{"compound": "rutile TiO2", "space_group": "P42/mnm", "system": "Ta on Ti's site, charge 0, spin 1/2, about C2v symmetry, nucleus: Ti with 6 O at 2.00 to 2.03 Å, with the most spin", "method": "r2SCAN on HSE06 geometries", "remark": "not checked against measurements; the defect's images may have set the spin's place", "quadrupole coupling constant eQV_zz/h for titanium-47 [MHz]": 16.6}
{"compound": "wurtzite AlN", "space_group": "P63mc", "system": "Ti on Al's site next to Zr on Al's site, charge 0, spin 1, about Cs symmetry, nucleus: Ti with 4 N at 1.99 to 2.10 Å, part of the defect and with the most spin", "method": "DD-PBE0 on HSE06 geometries", "remark": "not checked against measurements; the ground state is unsure", "quadrupole coupling constant eQV_zz/h for titanium-47 [MHz]": 20.9}
{"compound": "4H-SiC", "system": "Ti_Si-Cl_C, 4H polytype, charge -1, spin 1, on the quasi-cubic site of C and the quasi-cubic site of Si, about Cs symmetry, nucleus: Ti with 4 C at 2.05 to 2.47 Å and 1 Cl at 2.37 Å, part of the defect and with the most spin", "method": "DD-PBE0 on HSE06 geometries", "remark": "not checked against measurements", "quadrupole coupling constant eQV_zz/h for titanium-47 [MHz]": 35.7}
{"compound": "monoclinic HfO2", "system": "Ti_Hf-Sn_Hf, charge +1, spin 1/2, about C1 symmetry, nucleus: Ti with 7 O at 1.89 to 2.24 Å, part of the defect, 2.06 Å from the atom with the most spin", "method": "r2SCAN on HSE06 geometries", "remark": "not checked against measurements", "quadrupole coupling constant eQV_zz/h for titanium-47 [MHz]": 10.6}